DFT results

Q: What does r²SCAN+rVV10 give for the (0001) surface of Bi4As2S3 (P-3m1)?
A: The E_vac − E_CBM (semilocal DFT) is 5.29 eV and the semilocal ionisation potential IP = E_vac − E_V is 6.03 eV.

Task: estimate the DFT (r2SCAN) result for CoSi15(CN2)8N16 (P1, No. 1).
Answer: maximum local moment m_max 2.80 μ_B, spontaneous magnetization 0.00 T and energy of the lowest non-ferromagnetic order relative to the ferromagnetic state -1 meV per magnetic atom

Task: estimate the DFT (r2SCAN) result for a (101) slab of GaOF (P41212, No. 92).
Answer: E_surf 0.91 J/m²

Q: What does HSEsol give for Mg3HgCd8Te12 (P1, No. 1)?
A: The computed VBM–CBM gap is 1.68 eV.

Task: estimate the r²SCAN+U result for FeAl2O4 (I41/amd, No. 141).
Answer: net magnetization 0.00 μ_B/atom

Q: What does r²SCAN+rVV10 give for Cd3TeS2 (Fdd2, No. 43) (gap: HSE06, wavelength: 589, thickness: 500)?
A: The computed Kane parameter E_p for the transition across the lowest direct bandgap is 2.19 eV.

Q: What does the study of a defect (r²SCAN, against HSE06's band edges, with one trapped carrier's self-interaction removed) give for substitutional Ca on the Y site (CaY) in orthorhombic YF3 (Pnma, No. 62)?
A: The defect formation enthalpy at mid-gap E_F under the growth conditions most favourable to the defect is -1.81 eV.

Task: estimate the DFT (r2SCAN) result for Ti6AlSn (P-6m2, No. 187).
Answer: ΔH_f -0.30 eV/atom